Simulation summary

harmonic transition-state theory on r²SCAN+rVV10//rev-vdW-DF2 gives the reaction Ru(Me-amd)2(CO)2* → Ru(CH3NC(CH3)NCH2)(Me-amd)(CO)2* + H* on Ru(10-15) precovered with 11.8 H per nm² (1.69 nm² cell, Me-amd: N,N'-dimethylacetamidinate) (remark: the same calculation in rev-vdW-DF2 missed its lab check on clean surfaces' barriers; any barrier to entering the layer is left out; may be too fast, as any rise to the separated fragments isn't counted) a log10 of the reaction probability per collision from the gas (300 °C, if the layer doesn't block it) of 0.0.